* trigonal YIn2N3 in P-3m1: HSE06 calculated band-gap energy 1.73 eV
* rhombohedral NaLiTaNbO6 in R3: PBEsol calculated band-gap energy 3.11 eV
* diamond (carbon), uniaxial strain ∥ [001]: -3%, transverse dimensions constant: non-SCC DFTB (tight binding) calculated band-gap energy 7.21 eV [measured: unstrained C (diamond II, Fd-3m): band gap 5.47 eV]
* tetragonal Ca2ScNbO6 in I4/m: HSE06 calculated band-gap energy 4.74 eV
* rhombohedral K4HgAs2 in R-3m: PBE calculated band-gap energy 0.81 eV
* GePbCSn in P3m1, +1.5% biaxial strain in the (0001) plane: PBE calculated band-gap energy 0.00 eV
* trigonal InGa3Se3S in P3m1, biaxially strained by -2.4% in the (0001) plane: PBE+D3(BJ) calculated band-gap energy 1.30 eV
* orthorhombic Ge3Si2C in Imm2, at 15 GPa: PBE+D3(BJ) calculated band-gap energy 0.00 eV
* tetragonal Sr3Zr2S4Te3 in I4mm, with the lattice vectors of Ba3Zr2S4Te3: PBE calculated band-gap energy 0.00 eV
* GeSe2 in I-42d: PBEsol calculated band-gap energy 1.11 eV [measured: GeSe2 (amorphous): optical gap 2.2 eV (optical absorption)]
* rhombohedral LiAgCl2 in R-3m, under uniaxial strain of +0.8% in the [1-100] direction: HSE06@PBE calculated band-gap energy 4.14 eV
* GeSi7 in Amm2, +1% uniaxial strain along [001], other dimensions held: LDA calculated band-gap energy 0.37 eV